First-principles data

Within r2SCAN meta-GGA, monoclinic Ca$_{11}$Fe$_{2}$N$_{10}$ (space group Cm) is found to have a B$_{0}$ of 59 GPa.
trigonal Ti$_{3}$NbGa$_{2}$C$_{2}$ (space group P3m1) was studied in r2SCAN meta-GGA, where its interband ε$_{2}$ at 0.5 eV equals 36, its interband ε$_{2}$ at 0.75 eV equals 35, its interband ε$_{2}$ at 1 eV equals 32, its interband ε$_{2}$ at 1.25 eV equals 22, its interband ε$_{2}$ at 1.5 eV equals 23 and its interband ε$_{2}$ at 2 eV equals 19.
trigonal YSc$_{3}$C$_{2}$S$_{2}$ (space group P3m1) was studied in r²SCAN + SOC, where its spin-orbit-induced spin splitting in the valence band equals 0.00 meV, its spin splitting of the conduction band equals 0.00 meV and its conduction band spin splitting parameter α$_{c}$ equals 0.05 eV Å.
Within r2SCAN meta-GGA, hexagonal Hf$_{2}$ZrCu$_{6}$ (space group P6/mmm) is found to have a lightness in the CIE L*a*b* color space of 83, an a* value of -1, a b* coordinate in CIELAB colour space of 11 and a C* (CIELAB color) of 11.
Within r2SCAN meta-GGA, CaAgIn6 (space group P4/mmm) is found to have a Drude plasma energy ħΩ_p of 5.04 eV, a v$_{F}$,rms of 8.77 ×10⁵ m/s, a product of resistivity and mean free path of 18.2 ×10⁻¹⁶ Ω m², a smallest principal plasma frequency of 4.61 eV, a largest principal plasma frequency of 5.24 eV and a resistivity × MFP along the best axis of 17.3 ×10⁻¹⁶ Ω m².
Within r2SCAN meta-GGA, trigonal ScZrN (space group P3m1) is found to have a reflectance (λ = 450 nm) of 37 %, a reflectance (λ = 550 nm) of 44 %, a reflectance (λ = 633 nm) of 46 % and a reflectance (λ = 650 nm) of 46 %.
Within r²SCAN+rVV10, monoclinic As$_{2}$O$_{2}$Cl$_{6}$ (space group P2$_{1}$/c) is found to have a Pugh's ductility index (B/G) of 1.52, a P-wave velocity V$_{P}$ of 2.74 km/s, a transverse sound velocity of 1.62 km/s, a mean sound velocity v$_{m}$ of 1.79 km/s, a T$_{Debye}$ of 188 K and a κ$_{L}$,min of 0.41 W/(m K).
tetragonal PtCrTaO$_{6}$ (space group P4$_{2}$nm) was studied in r²SCAN+U shifted to the HSE06 gap, where its refractive index at 589 nm (E ⊥ c) equals 2.46 and its index of refraction along c at a wavelength of 589 nm equals 2.63.
Within r2SCAN meta-GGA, RhCuB (space group Fdd2) is found to have a N(E$_{F}$) of 0.23 per eV per atom.
tetragonal NiRhPd (space group I4mm) was studied in r2SCAN meta-GGA, where its electric field gradient V$_{zz}$ at Ni equals -0.56 ×10²¹ V/m², its η of the EFG at Ni equals 0.00, its abs(C$_{Q}$) for Ni equals 2.20 MHz, its position of the highest-frequency peak in the nickel NQR spectrum equals 1.10 MHz, its electric field gradient V$_{zz}$ at Rh equals -0.56 ×10²¹ V/m² and its η of the EFG at Rh equals 0.00.
rhombohedral LuNb$_{3}$(PO$_{4}$)$_{6}$ (space group R3) was studied in r²SCAN shifted to the HSE06 gap, where its direct absorption edge (α = 1 μm⁻¹) equals 4.62 eV, its computed optical absorption onset relative to E$_{g}$ equals 0.03 eV, its direct absorption edge (α = 10 μm⁻¹) equals 4.72 eV, its direct contribution to the absorption coefficient at 589 nm equals 0.00 per μm and its photovoltaic efficiency limit of a 0.5 μm film from direct optical transitions equals 0.0 %.
triclinic Bi$_{6}$Ti$_{3}$WO$_{18}$ (space group P1) was studied in r2SCAN meta-GGA, where its elastic constant C$_{44}$ equals 51.4 GPa, its elastic constant C$_{55}$ equals 65.0 GPa, its elastic constant C$_{66}$ equals 44.7 GPa, its elastic constant C$_{14}$ equals -4.5 GPa, its elastic constant C$_{15}$ equals 1.9 GPa and its elastic constant C$_{16}$ equals 2.7 GPa.